Simulation summary

NbAl3 (I4/mmm), He trapped at a vacancy of Nb; RPBE on rescaled r²SCAN geometries (remark: not checked against measurements); log10 of the vacancy-to-host-atom ratio at which half of the helium is trapped at 100 °C: -38.2; log10 of the vacancy-to-host-atom ratio at which half of the helium is trapped at 400 °C: -21.5; log10 of the vacancy-to-host-atom ratio at which half of the helium is trapped at 800 °C: -13.7